First-principles data

clean MgO(100) with adsorbed TiCl4, molecular adsorbate, areal density 0.71 nm⁻² / r2SCAN+rVV10 (remark: a bond of the surface opens) / min. d(Cl–Mg), adsorbate Cl to surface Mg 2.65 angstrom / min. d(Ti–O), adsorbate Ti to surface O 1.77 angstrom / maximum change in Ti–Cl bond length upon adsorption 0.145 angstrom